DFT results

* KIn2Cu3P2 [R-3m]: PBEsol formation energy -0.05 eV/atom
* orthorhombic NiAsSe [Pmn21]: LDA density of states N(E) averaged over approximately EF ± 0.4 eV 0.483 states/eV per atom, highest Γ-point phonon frequency of the simulation cell 276.1 cm⁻¹
* tetragonal HgZnSn2Sb4 [I-4], under +1.5% shear between [110] and [001]: LDA strain energy Es 0.637 meV/atom, shear component of the stress tensor 0.426 GPa
* TiAg [Pmma], -2.4% biaxial strain in the (010) plane: PBEsol (remark: doubtful) strain energy Es 6.688 meV/atom